Calculated properties

An ordered monolayer of the carboxylic acid C13H23F3O2 (R-COOH → RCOO* + H*, R = 12,12,12-trifluorododecyl, H* on a surface anion) on bare m-ZrO2(-111) surface was studied in rev-vdW-DF2 (remark: this kind of calculation missed its lab check), where its packing density with the lowest energy per molecule (out of 2.25 and 4.51) equals 2.25 molecules/nm².
the formation of NH3 and HfF3Cl from HCl and HfF3(NH2) in aqueous solution (in pure water, 1 M undissociated molecules, continuum solvation only) was studied in DLPNO-CCSD(T)/CBS//B3LYP-D4 plus ωB97M-V/SMD solvation (remark: checked against only a few measurements), where its Gibbs energy of reaction at 25 °C equals -86.8 kJ/mol.